Cd3HgZn2Te6 (P3m1) (at 0.5 GPa) was studied in HSE, where its volume change equals -1.164 %.
NiScF6 (R-3) (at p = 6 GPa) was studied in r²SCAN, where its volume change equals -13.66 %.
Within r²SCAN, InRuZr2 (P4/mmm) (at p = 16 GPa) is found to have a volume change of -9.894 %.
Within HSE06+D3, RuO4 (I-42m) (at 6 GPa) is found to have a volume change of -23.77 %.
Within r²SCAN, Al2PSb (R3m) (at 1 GPa) is found to have a volume change of -1.410 %.
Within r²SCAN, Zn5CdS4Se2 (P3m1) (at p = 2 GPa) is found to have a volume change of -2.667 %.
GaInTe2 (P4/mmm) (at p = 6 GPa) was studied in r²SCAN, where its volume change equals -9.405 %.
Al3P2As (P-4m2) (at p = 3 GPa) was studied in r²SCAN, where its volume change equals -3.208 %.
HfSiC2 (P6_3mc) (at p = 5 GPa) was studied in r²SCAN, where its volume change equals -2.669 %.
CrSi2-type TaGe2 (at p = 10 GPa) was studied in r²SCAN, where its volume change equals -5.318 %.
skippenite (Bi2Se2Te) (at p = 1.5 GPa) was studied in r2SCAN+D3(BJ), where its volume change equals -3.901 %.
Within r²SCAN, SnCd3SSe3 (R3m) (at 0.5 GPa) is found to have a volume change of -0.720 %.
Te (P3_121) (at p = 1.5 GPa) was studied in r²SCAN, where its volume change equals -7.702 %.
Al2O3 (P63/mmc) (at 12 GPa) was studied in r²SCAN, where its volume change equals -4.513 %.
Ga2In2As3Sb (P3m1) (at p = 2 GPa) was studied in r²SCAN, where its volume change equals -3.236 %.
HfTiSSe3 (P3m1) (at p = 0.5 GPa) was studied in r2SCAN+rVV10, where its volume change equals -1.533 %.
chalcopyrite SnZnN2 (at p = 5 GPa) was studied in HSE, where its volume change equals -3.024 %.
Within r²SCAN, wurtzite BeS (at p = 16 GPa) is found to have a volume change of -12.24 %.
Within r²SCAN, Mg2SeTe (I-42d) (at p = 1.5 GPa) is found to have a volume change of -3.165 %.
Within HSE, Al4InP5 (R3m) (at p = 4.5 GPa) is found to have a volume change of -4.653 %.
Cd2InTlF4Cl2 (I4mm) (at p = 2 GPa) was studied in r²SCAN, where its volume change equals -4.139 %.
Within r2SCAN+D3(BJ), Pt5S3Se5Te2 (P3m1) (at p = 6 GPa) is found to have a volume change of -11.04 %.
AlGa2PAs2 (P3m1) (at p = 4 GPa) was studied in GGA-PBEsol, where its volume change equals -4.633 %.
ZnMg2O3 (I4/mmm) (at p = 8 GPa) was studied in r²SCAN, where its volume change equals -4.019 %.
In5NP2As2 (R3m) (at p = 4 GPa) was studied in r²SCAN, where its volume change equals -5.064 %.
WMoO6 (R3m) (at 4 GPa) was studied in HSE, where its volume change equals -2.647 %.
Within r²SCAN, B2NAs (P-4m2) (at 5 GPa) is found to have a volume change of -2.294 %.
Within r²SCAN, NiRuSc2 (P4/mmm) (at p = 10 GPa) is found to have a volume change of -6.401 %.
Sn2SiS2Se4 (P3m1) (at 3 GPa) was studied in HSE06+D3, where its volume change equals -9.089 %.
Ag2Hf (P4/nmm) (at p = 5 GPa) was studied in r²SCAN, where its volume change equals -4.067 %.
HgZn4Te5 (R3m) (at 1 GPa) was studied in HSE, where its volume change equals -2.062 %.
Within HSE, Pb3S2Se (I4/mmm) (at 4 GPa) is found to have a volume change of -6.187 %.